the surface reaction RhCl2(ads) + H(ads) → RhCl(ads) + HCl(ads) on Al/Rh-terminated RhAl(110) was studied in optB88-vdW//rev-vdW-DF2 (remark: this method puts whole depositions too far uphill), where its reaction energy E_rxn, non-interacting separate adsorbates equals 1.64 eV.

An O atom (bonded to 3 Ga; 2.74 Å from the defect) at an O vacancy holding one H (charge +1; as H on metal; the missing O was bonded to 3 Ga; nearest metals Ga at 1.7 Å, Ga at 1.8 Å, Ga at 2.4 Å, Ga at 3.0 Å and Ga at 3.1 Å) in amorphous Ga2O3 was studied in LAK on r²SCAN geometries (remark: such values missed their lab check; a learned potential made the glass; includes a lasting rearrangement of the glass), where its nuclear quadrupole coupling constant C_Q of ¹⁷O equals 5.46 MHz.

Within DFT-r2SCAN, the Σ49 (9-14)[11-2] symmetric tilt grain boundary in fcc Rh (remark: not checked against measurements) is found to have a work of separation of 3.95 J/m^2.

The reaction Hf(NEtMe)4 → Hf(NEtMe)3* + NEtMe* (dissociative adsorption) on bare beta-Si3N4(0001) (1.50 nm² surface cell) was studied in rev-vdW-DF2//r²SCAN+rVV10 (remark: r2SCAN+rVV10 missed its lab check on barriers), where its E_a (relative to the adsorbed state) equals 1.07 eV and its E_TS − E(separated reactants) equals -4.40 eV.

A substitutional indium impurity at the zirconium site in tetragonal ZrO2 was studied in DFT-r2SCAN, where its Bader charge on In for defect charge state q = -1 equals 2.03 e.

Within ωB97X-D3(BJ), the transition state of the gas-phase ligand exchange HfCl4 + SiH3N(CH3)2 → Hf(N(CH3)2)Cl3 + SiH3Cl (singlet path) is found to have a Hf-Cl distance (breaking bond) of 2.70 Å, a Mayer bond index of the breaking Hf···Cl bond of 0.36, a Si-N distance (breaking bond) of 2.38 Å, a Mayer bond index of the breaking Si···N bond of 0.30, a d(Hf–N) of the forming bond of 2.07 Å and a Mayer bond order of the developing hafnium–nitrogen bond of 0.85.

O at an interstitial site in amorphous In-Zn oxide (In:Zn = 1:2 at. ratio) (averaged over sites, Fermi level at E_C, chemical potential from ½O2) was studied in DFT-HSE06 (remark: a learned potential made the glass; not checked against measurements, and a related check on crystals missed), where its E^f (q = 0) equals 0.76 eV and its E^f (q = -2) equals -0.55 eV.

A C atom (bonded to O and W; one of 3 alike) of intact adsorbed W(CO)6 on adsorbate-free Mo(110) (0.89 nm⁻² coverage) was studied in r²SCAN ΔSCF on r²SCAN+rVV10 geometries (remark: its lab check passed, but had no case like this; partly dissociated, with a bond stretched by over 18%), where its Fermi-referenced C 1s XPS binding energy calibrated to a single measured peak equals 286.05 eV.

Within B2GP-PLYP-D3(BJ)//ωB97X-D3(BJ), the gas-phase dissociative ionization e⁻ + SiH2(SMe) → SiH2 + SMe⁺ + 2 e⁻ (remark: not checked against measurements) is found to have a thermochemical onset at 0 K of 11.90 eV.

Within ωB97M-V/C-PCM//B3LYP-D4, aqueous-phase Si–H scission by HF2⁻ in the SiH(SiH3)2-H cluster model of Si (no further explicit waters, etchant at 1 mol/L, associative path) (remark: this method missed its lab check; with so few waters the separated reactants lie too high, so the etchant seems too reactive) is found to have a ΔG‡ at 25 °C (maximum rise in G from the reactants or any prior minimum) of 77.4 kJ/mol and a common logarithm of the transition-state theory (TST) rate per bond per second in 1 molar etchant at 25 °C of -0.8.

Within PBE0-D3(BJ)//ωB97X-D3(BJ), the gas-phase ion-pair formation e⁻ + Hf(OMe)4(NHMe2) → Hf(OMe)3(NHMe2)⁺ + OCH3⁻ + e⁻ (remark: not checked against measurements) is found to have a thermochemical onset at 0 K of 7.48 eV.

the Ge–La pair (neutral atoms, isolated) (lowest electronic state found, positive when La carries the partial positive charge) was studied in scalar-relativistic r²SCAN, where its dipole moment with the atoms 1.3 Å apart equals 5.16 D, its dipole moment with the atoms 1.4 Å apart equals 4.29 D, its dipole moment with the atoms 1.5 Å apart equals 3.59 D, its dipole moment with the atoms 1.6 Å apart equals 3.53 D, its dipole moment with the atoms 1.8 Å apart equals 4.92 D and its dipole moment with the atoms 2 Å apart equals 4.48 D.

the reaction AlH3F* → AlH3* + F* on Al/Ir-terminated IrAl(110) was studied in rev-vdW-DF2 (remark: this method puts whole depositions too far uphill; a bond is so stretched that an adsorbate may be little more than its pieces), where its reaction energy E_rxn, non-interacting separate adsorbates equals 1.18 eV.

Within r²SCAN-D4//PBE0-D3(BJ), the gas-phase reaction Ba(OMe)2 → Ba(OMe) + OMe (remark: not checked against measurements) is found to have a bond dissociation enthalpy at 298 K of 367.4 kJ/mol.

gaseous MgEtCl⁻ (doublet, anion of: chloro(ethyl)magnesium) was studied in ωB97X-D3(BJ), where its Mg Hirshfeld charge equals 0.00 e, its q_Hirshfeld(Et) equals -0.49 e, its Cl Hirshfeld charge equals -0.51 e, its integrated spin density on the Mg atom (Hirshfeld partitioning) equals 0.83, its Hirshfeld spin on the Et ligand equals 0.13 and its integrated spin density on the Cl atom (Hirshfeld partitioning) equals 0.04.

An In atom (bonded to 6 O; 3.81 Å from the defect) at an O vacancy holding one H (charge -1; as H on metal; the missing O was bonded to 3 In; nearest metals In at 2.1 Å, In at 2.4 Å, In at 2.5 Å, In at 3.2 Å and In at 3.6 Å) in amorphous-phase In2O3 was studied in HSE06 on r²SCAN geometries (remark: such values missed their lab check, which had only other elements; a learned potential made the glass; it may ionize in a larger cell; metals trap two of the electrons, and in HSE06 such forms are almost never as stable as charge +1; includes a lasting rearrangement of the glass; the sign means little, as η is near 1), where its C_Q (e²qQ/h) of ¹¹⁵In equals -68 MHz.

A substitutional titanium impurity at the tin site in rutile SnO2 [No. 136] (charge +1, spin 1/2, about C2v symmetry, nucleus: Sn with 6 O at 2.06 to 2.09 Å, 3.73 Å from the atom with the most spin, mean of 2 alike) was studied in r²SCAN on HSE06 geometries (remark: the isotropic part lacks core polarization), where its isotropic component of the tin-119 hyperfine tensor equals 25.9 MHz and its ¹¹⁹Sn dipolar hyperfine coupling T (A∥ = a_iso + 2T) equals -0.39 MHz.

An O atom (bonded to 2 Ga and 1 Zn; 3.32 Å from the defect) at an O vacancy holding two H (charge +2; as one H on metal and a hydroxyl; the missing O was bonded to 2 In and 2 Ga; nearest metals Ga at 1.8 Å, In at 2.0 Å, Ga at 2.4 Å, In at 2.6 Å and In at 3.7 Å) in amorphous InGaZnO4 generated with a cooling rate of 270 K/ps was studied in DFT-r2SCAN (remark: such values missed their lab check; a learned potential made the glass), where its nuclear quadrupole coupling constant C_Q of ¹⁷O equals 5.13 MHz and its electric field gradient asymmetry parameter equals 0.60.

Within r²SCAN+rVV10+SOC, interstitial Pd inside the layer in free-standing monolayer 2H-MoS2 (remark: the same atoms are lower as another defect; such values missed their lab check) is found to have a charge-state transition level (2+/+) referenced to the VBM of -0.37 eV, a charge-state transition level (2+/+) under the CBM of 2.10 eV, a defect level ε(+2/+1) with respect to the vacuum level of -6.49 eV, a charge-state transition level (+/0) referenced to the VBM of 0.58 eV, a charge-state transition level (+/0) under the CBM of 1.15 eV and a defect level ε(+1/0) with respect to the vacuum level of -5.54 eV.

Within PBEsol (partly with r²SCAN force constants) + T-matrix and Boltzmann transport, a substitutional germanium impurity at the carbon site in 3C-SiC (q = +2, S = 2/2, without phonon–carrier scattering, n_def = 1×10²⁰ cm⁻³) (remark: the same calculation in r2SCAN missed its lab check on dopants that give free carriers; the defect's scattering is probably a little low; leaves out scattering by the defect's spin or reorientation; rough, as its electronic state depends on the k-points) is found to have a mean phonon-defect scattering rate τ⁻¹ at a frequency of 2 THz of 0.97 ns⁻¹, a mean phonon-defect scattering rate τ⁻¹ at a frequency of 3 THz of 10 ns⁻¹, a mean phonon-defect scattering rate τ⁻¹ at a frequency of 4 THz of 260 ns⁻¹, a mean phonon-defect scattering rate τ⁻¹ at a frequency of 6 THz of 130 ns⁻¹, a mean phonon-defect scattering rate τ⁻¹ at a frequency of 8 THz of 170 ns⁻¹ and a mean phonon-defect scattering rate τ⁻¹ at a frequency of 12 THz of 150 ns⁻¹.

A W atom (bonded to 2 O at 2.04 to 2.07 Å and 6 W at 2.64 to 3.12 Å; in the electrode's outer plane that the polarization points towards) in a stack of orthorhombic Hf0.5Zr0.5O2 between W(001) electrodes with 6.0 more O per nm² was studied in LAK ΔSCF on r²SCAN geometries (remark: atoms' shifts narrowly missed their lab check; one small model of the interface; the stack has a lower, rebuilt form), where its XPS binding energy of W 4f7/2 with respect to the Fermi level, calibrated to a single experimental line equals 31.38 eV and its W 4f CLS vs. mean BE inside the electrode equals 0.35 eV.

Within binary-encounter-Bethe (BEB) theory on Hartree-Fock orbitals with an ωB97M-V threshold, gaseous GeMe2Et (name: ethyldimethylgermanium) (remark: not checked against measurements) is found to have an electron-impact total ionization cross section (TICS) at 50 eV of 14.7 Å², an electron-impact total ionization cross section (TICS) at 70 eV of 15.3 Å², an electron-impact total ionization cross section (TICS) at 100 eV of 14.6 Å², an electron-impact total ionization cross section (TICS) at 200 eV of 11.3 Å², an electron-impact total ionization cross section (TICS) at 500 eV of 6.45 Å² and an electron-impact total ionization cross section (TICS) at 1000 eV of 3.87 Å².

Within rev-vdW-DF2//r²SCAN+rVV10, the removal of one surface atom as NO(g) on O-covered TiN(100) at a coverage of 2.8 O atoms/nm², starting from the clean surface (0.71 nm² surface cell) (remark: not checked against measurements; a rebuilt layer, which a real surface needn't reach; an upper bound) is found to have an energy of removal at the most favourable site found, using surface ligands where any are needed of 6.73 eV.

Within r²SCAN+rVV10, the reaction La-O-H* + Hf(NMe2)4 → La-O-Hf(NMe2)3* + HNMe2 (next cycle's ligand exchange; following O-H* + LaCp3 → O-La(C5H5)2* + CpH and then O-La(C5H5)2* + H2O → O-La(C5H5)(OH)* + CpH and then O-La(C5H5)(OH)* + H2O → O-La(OH)2* + CpH; the grafted La is bonded to two O and two OH of the surface) on α-cristobalite SiO2(101) with 4.9 single silanols per nm² (1.63 nm² cell) (remark: this method missed its lab check on barriers; a barrierless path may exist; a lower path may exist; other bonds change too) is found to have an E_a (relative to the adsorbed state) of 0.83 eV.

Within r²SCAN+SOC + Boltzmann transport with a constant mean free path, Rh9Y4Si5 [No. 166] (r²SCAN geometry) (remark: not checked against measurements) is found to have a Δρ_⊥/ρ_0 (orbital, averaged over three axes, Bλ = 100 T·nm) of 3.8 %, a Δρ_⊥/ρ_0 (orbital, averaged over three axes, Bλ = 1000 T·nm) of 77 %, a longitudinal orbital MR ratio [ρ(B) − ρ(0)]/ρ(0) at Bℓ = 100 T nm, three-axis mean of 1.6 % and a longitudinal orbital MR ratio [ρ(B) − ρ(0)]/ρ(0) at Bℓ = 1000 T nm, three-axis mean of 32 %.

A Cl atom (bonded to Zr; one of 4 alike) of gaseous zirconium tetrachloride (ZrCl4) (isolated molecular species) was studied in r²SCAN on r²SCAN+rVV10 geometries, where its net Bader charge of the chlorine atom in the ground state equals -0.58 e and its Bader charge on Cl in the core-hole state, including the charge of the hole equals 0.12 e.

Within r²SCAN+rVV10, atomic F adsorbed on fluorinated rutile GeO2(110), with 5.6 terminal F and 5.6 bridging F per nm² (coverage 0.93 per nm²) is found to have a surface deformation energy of 0.01 eV, an interaction energy between the deformed adsorbate and the deformed surface of -0.21 eV, a nonlocal correlation contribution to the adsorption energy (dispersion) of -0.06 eV, a change in zero-point energy upon adsorption of 0.02 eV and a top harmonic vibrational wavenumber of the adsorbate of 136 cm^-1.

Within DD-PBE0 on HSE06 geometries, arsenic at a substitutional site complexed with a lattice vacancy in diamond (C) (charge 0, spin 1/2, about C2h symmetry, nucleus: C with 4 C at 1.54 to 1.56 Å, 2.47 Å from the atom with the most spin, mean of 4 alike) is found to have an isotropic ¹³C hyperfine coupling constant of 6.10 MHz, a dipolar part of the ¹³C hyperfine interaction, (A∥ − A_iso)/2 of 1.78 MHz and a local spin population from Voronoi analysis of 0.012 electrons.

The reaction O-[C3H9Si]* + MoF6 → O-MoF5* + [C3H9Si]F at a full inhibitor layer of (dimethylamino)trimethylsilane (bound by SiMe3(NMe2) + H* → SiC3H9* + C2H7N; 2.7 per nm²) on amorphous Al2O3 with 7.2 OH per nm² (1.11 nm² cell, gas at 10 Pa) was studied in transition-state theory on rev-vdW-DF2//r²SCAN+rVV10 (remark: not checked against measurements; one patch of a glass that a learned potential made; the slab has a lower form; with estimated vibrations), where its log10(r_net / s⁻¹) per site at 250 °C, competing reactions neglected equals -9.2, its log10(r_net / s⁻¹) per site at 400 °C, competing reactions neglected equals -7.5 and its log10(r_net / s⁻¹) per site at 550 °C, competing reactions neglected equals -6.3.

An In atom (bonded to 5 O at 2.07 to 2.26 Å) in amorphous ternary oxide containing indium and zinc in a mole ratio of 5 to 1 (pristine, quenched model 1) was studied in DFT-r2SCAN (remark: such values missed their lab check, which had only other elements; a learned potential made the glass), where its C_Q (e²qQ/h) of ¹¹⁵In equals -155 MHz and its electric field gradient asymmetry parameter equals 0.76.

Within rev-vdW-DF2, atomic Cu adsorbed on Al-terminated θ-CuAl2(001) precovered with 2.7 Al per nm² (1.46 nm² cell) is found to have an adsorbate net charge from Bader charge analysis of -1.38 e, an adsorption-induced work function shift Δφ of -0.03 eV and a top harmonic vibrational frequency of the adsorbed species of 173 cm^-1.

Hf–OH bond cleavage in gas-phase Hf(OH) was studied in ωB97M-V//ωB97X-D3(BJ) (remark: not checked against measurements; an atom's spin-orbit lowering may be too small), where its bond dissociation energy at 0 K equals 5.64 eV.